First-principles data

Pt4Ni5(1 1 0) in C2/m, monoclinic, thickness t = 10.0 Å | DFT (PBEsol) | work function 5.28 eV
Zr3SnN(1 0 0) in Cmcm, orthorhombic, thickness t = 3.4 Å | DFT (PBEsol) | work function 3.47 eV
WRu2Si, (110)-cut slab, thickness: approx. 8 Å, indexing: ordered cell | DFT-LDA | work function 4.96 eV
ThPt2B2C(1 0 0) in I4/mmm, tetragonal, thickness t = 3.8 Å | r2SCAN+SOC | work function 4.42 eV
CoCu2 in P2/m, (110) surface, 8.5 Å film | r2SCAN meta-GGA | work function 4.49 eV
AuInSn(1 1 0) in F-43m, cubic, thickness t = 9.3 Å | HSE06 hybrid DFT (remark: doubtful) | work function 4.29 eV
PuCu2Si2(1 0 0) in I4/mmm, tetragonal, thickness t = 7.9 Å | DFT (PBEsol) (remark: not the ground state) | work function 4.03 eV
LaIrAl3(1 0 0) in I4mm, tetragonal, thickness t = 4.3 Å | BLYP | work function 2.70 eV